First-principles data

Compound, Case, Theory, Theoretical smallest direct gap [eV], measured
9R-zinc sulphide (11-20) surface, 5.8 Å thin film, HSE06, 3.815, "bulk ZnS (sphalerite, F-43m): band gap 3.6 eV (at Γ)"